Calculated properties

monoclinic Zn2TeO5 [No. 15] by r2SCAN => F_vib including zero-point energy at 50 K 67 meV per atom, F_vib including zero-point energy at 100 K 65 meV per atom, F_vib including zero-point energy at 200 K 55 meV per atom, F_vib including zero-point energy at 298 K 38 meV per atom, F_vib including zero-point energy at 600 K -50 meV per atom, F_vib including zero-point energy at 1000 K -222 meV per atom